stannite-type Cu₂GeTe₄Zn, Mg incorporated on the Cu sublattice, 1/8 substitution; LDA; calculated max. energy gap near E_F: 0.208 eV; calculated gap between the highest occupied and lowest unoccupied levels: 0.000 eV
NbSi₂TiY₂ (P4̄m2), neutral antisite Ti on the Nb sublattice, 24-atom supercell; mBEEF; average DOS within approximately ±0.4 eV of the Fermi level: 0.632 states/eV per atom; maximum atom-resolved spin moment: 0.901 μ_B
Ni (Fm-3m); PBEsol; average DOS within approximately ±0.4 eV of the Fermi level: 1.508 states/eV per atom; spin polarization around the Fermi energy: -65.93 %; maximum atom-resolved spin moment: 0.637 μ_B; vs measured: ordered moment 0.6 μB (fcc, for Ni, 0 K, neutron diffraction)
MoReS₄ (Cm), two-dimensional crystal, N = 2 layers; HSE03 (remark: doubtful); ionization potential: 5.1 eV
Mo₃S₄Se₄W (Imm2); HSE06; calculated max. energy gap near E_F: 1.493 eV; calculated gap between the highest occupied and lowest unoccupied levels: 1.493 eV
Pb3Se2Te (P2/m), neutral Te vacancy, 24-atom cell, from the pure elements; PBEsol; ΔE_f: 1.8 eV
GeS2 (I-42d), Re substituting for Ge, 1 in 10; SOGGA; net spin magnetisation per cell: 0.999 μ_B; maximum atom-resolved spin moment: 0.567 μ_B
Cd₃O₈Sn₂Zn (Pm), neutral antisite Zn on the Sn sublattice (site 2 of 2), vs. pure elements, 28 atoms/cell; vdW-DF2 (remark: doubtful: it includes the strain energy of another functional's geometry); ΔE_f: 3.1 eV